Simulation summary

## FeRh2S4 (space group I41/amd), In substituting for Fe, 1 in 4
PBEsol+DMFT results
maximum long-time d-shell magnetic moment in the paramagnetic phase: 2.597 μB
largest equal-time local magnetic moment of any d shell: 2.801 μB

## L12 Fe$_3$Pt
PBEsol+DMFT results
maximum long-time d-shell magnetic moment in the paramagnetic phase: 2.265 μB
largest equal-time local magnetic moment of any d shell: 2.640 μB

## MgLa2GeO6 (space group R-3), Cu substituting for Ge, 1 in 4
PBEsol+DMFT results
maximum long-time d-shell magnetic moment in the paramagnetic phase: 0.534 μB
largest equal-time local magnetic moment of any d shell: 1.016 μB

## AlB2-type MnB$_2$ (space group P6/mmm)
PBEsol+DMFT results
maximum long-time d-shell magnetic moment in the paramagnetic phase: 1.829 μB
largest equal-time local magnetic moment of any d shell: 2.504 μB

## Ti$_4$SiC$_2$S (space group P$\bar{6}$m2)
PBEsol+DMFT results
maximum long-time d-shell magnetic moment in the paramagnetic phase: 0.080 μB
largest equal-time local magnetic moment of any d shell: 1.561 μB
ratio of the quasiparticle effective mass to the band mass: 1.103

## TiTaRuCo (space group Pmmm)
PBEsol+DMFT results
maximum long-time d-shell magnetic moment in the paramagnetic phase: 0.868 μB
largest equal-time local magnetic moment of any d shell: 1.589 μB

## ScMn$_2$Al$_5$ (space group I4/mmm), neutral point defect Al$_\text{Sc}$, 32-atom host supercell
PBEsol+DMFT results
maximum long-time d-shell magnetic moment in the paramagnetic phase: 2.750 μB
largest equal-time local magnetic moment of any d shell: 3.095 μB

## CrSn$_2$ (space group Fddd)
PBEsol+DMFT results
remark: not the ground state
maximum long-time d-shell magnetic moment in the paramagnetic phase: 3.492 μB
largest equal-time local magnetic moment of any d shell: 3.729 μB

## Fe2InGa3Se8 (space group C2)
PBEsol+DMFT results
maximum long-time d-shell magnetic moment in the paramagnetic phase: 3.291 μB
largest equal-time local magnetic moment of any d shell: 3.368 μB

## La$_3$NiSn(10$\bar{1}$0) slab (space group P6$_3$/mmc), 6.4 Å thick film
PBEsol+DMFT results
maximum long-time d-shell magnetic moment in the paramagnetic phase: 0.054 μB
largest equal-time local magnetic moment of any d shell: 1.038 μB
ratio of the quasiparticle effective mass to the band mass: 1.033

## NiV$_2$O$_6$(001) slab (space group C2/c), 10.6 Å thick film
PBEsol+DMFT results
maximum long-time d-shell magnetic moment in the paramagnetic phase: 1.868 μB
largest equal-time local magnetic moment of any d shell: 1.914 μB

## zinc-blende ZnS (space group F-43m), Co substituting for Zn, 25% Co
PBEsol+DMFT results
maximum long-time d-shell magnetic moment in the paramagnetic phase: 2.821 μB
largest equal-time local magnetic moment of any d shell: 2.859 μB

## MnGaAl$_2$(100) slab (space group I4/mmm), 3.7 Å thick film
PBEsol+DMFT results
maximum long-time d-shell magnetic moment in the paramagnetic phase: 1.493 μB
largest equal-time local magnetic moment of any d shell: 2.342 μB
ratio of the quasiparticle effective mass to the band mass: 3.312

## CrPd$_6$Sn (space group P4/mmm), neutral point defect V$_\text{Pd}$ (next to 8 Pd and 4 Sn), 32-atom host supercell
PBEsol+DMFT results
maximum long-time d-shell magnetic moment in the paramagnetic phase: 4.282 μB
largest equal-time local magnetic moment of any d shell: 4.381 μB

## NiWO$_4$ (space group P2/c), point defect In$_\text{Ni}$, 1/4 substitution
PBEsol+DMFT results
remark: not the ground state
maximum long-time d-shell magnetic moment in the paramagnetic phase: 1.856 μB
largest equal-time local magnetic moment of any d shell: 1.902 μB

## MoIr$_2$Co (space group Amm2)
PBEsol+DMFT results
maximum long-time d-shell magnetic moment in the paramagnetic phase: 0.392 μB
largest equal-time local magnetic moment of any d shell: 1.765 μB

## MnPdS2 (space group R-3m), (11-20) surface, 9.3 Å film
PBEsol+DMFT results
maximum long-time d-shell magnetic moment in the paramagnetic phase: 3.886 μB
largest equal-time local magnetic moment of any d shell: 4.011 μB

## triclinic WTiMo2Se7S (space group P1), dopants on nearby sites
PBEsol+DMFT results
maximum long-time d-shell magnetic moment in the paramagnetic phase: 0.223 μB
largest equal-time local magnetic moment of any d shell: 1.768 μB

## Sc2Mn3Fe (space group P63/mmc), neutral Mn-on-Fe antisite, 36-atom cell
PBEsol+DMFT results
maximum long-time d-shell magnetic moment in the paramagnetic phase: 1.657 μB
largest equal-time local magnetic moment of any d shell: 2.603 μB

## Zr$_2$VC(11$\bar{2}$0) slab (space group P6$_3$/mmc), 6.4 Å thick film
PBEsol+DMFT results
maximum long-time d-shell magnetic moment in the paramagnetic phase: 2.231 μB
largest equal-time local magnetic moment of any d shell: 2.797 μB

## Mo$_3$S$_3$Br (space group R$\bar{3}$), neutral point defect V$_\text{Mo}$, 28-atom host supercell
PBEsol+DMFT results
maximum long-time d-shell magnetic moment in the paramagnetic phase: 0.206 μB
largest equal-time local magnetic moment of any d shell: 1.758 μB

## Ti2SiN (space group P63/mmc), Bi substituting for Si, 1 in 8
PBEsol+DMFT results
maximum long-time d-shell magnetic moment in the paramagnetic phase: 0.108 μB
largest equal-time local magnetic moment of any d shell: 1.568 μB

## VO$_2$(R)
PBEsol+DMFT results
maximum long-time d-shell magnetic moment in the paramagnetic phase: 0.637 μB
largest equal-time local magnetic moment of any d shell: 1.572 μB

## Co2PtNi8 (space group C2/m), (001) surface, 10.7 Å film
PBEsol+DMFT results
maximum long-time d-shell magnetic moment in the paramagnetic phase: 1.749 μB
largest equal-time local magnetic moment of any d shell: 1.922 μB